Computed values

FeCo (Imma, #74) by PBE -> magnetic moment per atom 2.09 Bohr magnetons per atom; vs experiment: FeCo (Pm-3m): saturation moment per atom = 2.4 μB (nearly complete atomic order)
Co6MoNb (P-6m2, #187), -1.5% strain applied along the [0001] axis by LDA (VWN) (remark: doubtful) -> magnetic moment per atom 0.00 Bohr magnetons per atom
gamma′-Co4N, lattice parameters set to Mn4N values by PW91 -> magnetic moment per atom 1.25 Bohr magnetons per atom
Co3Fe5 (Im-3m, #229) by PBEsol -> magnetic moment per atom 2.28 Bohr magnetons per atom
ReFe2O6 (P4_2/mnm, #136) by PBE+U -> magnetic moment per atom 0.00 Bohr magnetons per atom
isoferroplatinum (Pt3Fe) by PBE (remark: not the ground state) -> magnetic moment per atom 1.09 Bohr magnetons per atom; vs experiment: Pt3Fe (disordered, Fm-3m): saturation moment per atom = 1 μB (disordered by plastic deformation, 24.9 at.% Fe)
Fe2S3O12 (R-3, #148) by PBEsol -> magnetic moment per atom 0.59 Bohr magnetons per atom
VHfO4 (Pmc2_1, #26) by optB86b-vdW -> magnetic moment per atom 0.17 Bohr magnetons per atom
In14CoMn6Hf9 (Fm-3m, #225) by PBE -> magnetic moment per atom 0.17 Bohr magnetons per atom
BaY2MnO5 (Immm) by PBEsol -> magnetic moment per atom 0.46 Bohr magnetons per atom
Sn4Mn3SrO12 (Im-3, #204) by r2SCAN -> magnetic moment per atom 0.25 Bohr magnetons per atom
Fe3Li3SbO8 (C2/m, #12) by PBE+U -> magnetic moment per atom 0.27 Bohr magnetons per atom